First-principles data

| Compound | Symmetry | Theory | Volume [Å³ per atom] |
|---|---|---|---|
| trigonal HgZnSeTe | P3m1, trigonal | PET-OMAD-S+D3(BJ) (machine-learned potential) | 27.3 |